Simulation summary

C5HfTa7 in R3m, rhombohedral; r²SCAN (remark: doubtful: it includes the strain energy of another functional's geometry); energy of mixing from Hf8C5 and Ta8C5 in the R-3m structure: -8.465 meV/atom